KTlBi2S4 (P2/m) | r2SCAN | greatest mass of either carrier in any direction: 0.46 mₑ
rhombohedral GeSe (R3m) | r2SCAN+rVV10 | greatest mass of either carrier in any direction: 0.34 mₑ
Tl2Sn2S3 (C2/c) | r2SCAN+rVV10 | greatest mass of either carrier in any direction: 6.22 mₑ
Li5SbSe (P4/mmm) | r2SCAN | greatest mass of either carrier in any direction: 8.37 mₑ
Sr3SnS4 (R3m) | r2SCAN+rVV10 | greatest mass of either carrier in any direction: 0.46 mₑ